Simulation summary

a 2-atom Nb cluster on bare GaAs(110), lowest heaped or upright form
functional: r2SCAN+rVV10
remark: an atom lies within the surface
shortest intracluster Nb–Nb distance: 2.33 Å
shortest adsorbate–As(surface) distance: 2.54 Å
qB(cluster): 1.59 e
sum of the Hirshfeld spin moments of the cluster atoms: 0.0 Bohr magnetons
cluster/support interaction energy with the isolated cluster kept at its adsorbed geometry (positive for attraction): 6.50 eV